HSE06 run on Ca2CuZn2As3 [P63/mmc] finished: calculated least direct gap = 0.83 eV, calculated band gap with spin-orbit coupling = 0.77 eV
HSE06 run on MgSn(BO3)2 [R-3] finished: calculated least direct gap = 6.00 eV, calculated band gap with spin-orbit coupling = 5.92 eV
r2SCANh run on HfZr2N4 [Pnma] finished: calculated least direct gap = 0.65 eV, calculated band gap with spin-orbit coupling = 0.65 eV, density = 8.50 g/cm³, energy above competing phases = 53 meV/atom
HSE06 run on Ag2Te4O11 [P-1] finished: calculated least direct gap = 3.04 eV, density = 6.60 g/cm³, energy above competing phases = 12 meV/atom
HSE06 run on SiAsN3 [P2_1] finished: calculated least direct gap = 5.01 eV, calculated band gap with spin-orbit coupling = 4.82 eV
HSE06 run on ScSbS3 [P2_1/m] finished: calculated least direct gap = 1.71 eV
HSE06 run on CaGa2O4 [P2_1/c] finished: calculated least direct gap = 4.87 eV, calculated band gap with spin-orbit coupling = 4.87 eV, density = 4.32 g/cm³, energy above competing phases = 3 meV/atom
HSE06 run on LiGdMo2O8 [P2/c] finished: calculated least direct gap = 4.43 eV
HSE06 run on SrCa2F6 [I4/mmm] finished: calculated least direct gap = 9.40 eV, calculated band gap with spin-orbit coupling = 9.23 eV
HSE06 run on RbMgP [P4/nmm] finished: calculated least direct gap = 2.35 eV, calculated band gap with spin-orbit coupling = 2.26 eV, density = 2.91 g/cm³, energy above competing phases = -103 meV/atom
r2SCAN+rVV10 run on LaCuZnAs2 [P3m1] finished: calculated least direct gap = 0.74 eV
HSE06 run on BaZnBe2O4 [P-62c] finished: calculated least direct gap = 4.38 eV, calculated band gap with spin-orbit coupling = 4.36 eV, density = 4.91 g/cm³, energy above competing phases = 45 meV/atom
r2SCANh run on Al6Ge5 [R-3c] finished: calculated least direct gap = 1.30 eV, calculated band gap with spin-orbit coupling = 0.96 eV, density = 3.97 g/cm³
HSE06 run on Sc2HfO5 [Pnma] finished: calculated least direct gap = 5.02 eV, calculated band gap with spin-orbit coupling = 5.02 eV, density = 5.97 g/cm³, energy above competing phases = 141 meV/atom
HSE06 run on SrTa2O3(PO4)2 [R-3m] finished: calculated least direct gap = 4.22 eV, calculated band gap with spin-orbit coupling = 4.15 eV
HSE06 run on La3ZnAlS7 [P6_3] finished: calculated least direct gap = 3.53 eV, calculated band gap with spin-orbit coupling = 3.25 eV
HSE06 run on Mg2Cd3Se5 [I-4m2] finished: calculated least direct gap = 2.19 eV, calculated band gap with spin-orbit coupling = 2.06 eV, density = 4.64 g/cm³, energy above competing phases = 4 meV/atom
HSE06 run on K3BiTe3 [P213] finished: calculated least direct gap = 2.18 eV, calculated band gap with spin-orbit coupling = 1.68 eV
HSE06 run on CaNb2O4 [Pbcn] finished: calculated least direct gap = 2.40 eV, calculated band gap with spin-orbit coupling = 2.19 eV, density = 5.52 g/cm³, energy above competing phases = 18 meV/atom
HSE06 run on Cu2ZnSnTe3Se [P1] finished: calculated least direct gap = 0.73 eV, calculated band gap with spin-orbit coupling = 0.44 eV
HSE06 run on Sr2CaP4 [Fdd2] finished: calculated least direct gap = 1.63 eV, calculated band gap with spin-orbit coupling = 1.53 eV
HSE06 run on BaSi2O5 [Pnma] finished: calculated least direct gap = 6.83 eV
HSE06 run on Li2MgZrO4 [I-4m2] finished: calculated least direct gap = 4.93 eV, calculated band gap with spin-orbit coupling = 4.71 eV
HSE06 run on AgGaTeSe [I2_12_12_1] finished: calculated least direct gap = 1.28 eV
HSE06 run on CaZnTeSe [R3m] finished: calculated least direct gap = 2.42 eV, calculated band gap with spin-orbit coupling = 2.11 eV
HSE06 run on As2Se3 [R-3m] finished: calculated least direct gap = 0.86 eV; vs expt.: As2Se3 (phase not stated): smallest direct gap = 2.0 eV (single crystal, 300 K, optical absorption)
r2SCANh run on NaYTe4 [P4/nbm] finished: calculated least direct gap = 1.83 eV, density = 5.52 g/cm³, energy above competing phases = 33 meV/atom
HSE06 run on Zn2TeSe [R3m] finished: calculated least direct gap = 1.55 eV; vs expt.: ZnSe0.5Te0.5 (alloy, F-43m): band gap = 2.12 eV
HSE06 run on Sr3Al2O6 [R-3] finished: calculated least direct gap = 4.96 eV, density = 4.06 g/cm³, energy above competing phases = 28 meV/atom; vs expt.: Sr3Al2O6 (Pa-3): band gap = 6.3 eV
HSE06+D3 run on P4O6 [P2_1/m] finished: calculated least direct gap = 4.91 eV, density = 2.44 g/cm³, energy above competing phases = 176 meV/atom; vs expt.: density = 2.135 g/cm³ (294 K, dilatometry)
HSE06 run on AgRuF7 [P2_1/c] finished: calculated least direct gap = 2.67 eV, calculated band gap with spin-orbit coupling = 2.64 eV
HSE06 run on SrMo2O5(SeO3)2 [P-1] finished: calculated least direct gap = 3.77 eV, calculated band gap with spin-orbit coupling = 3.68 eV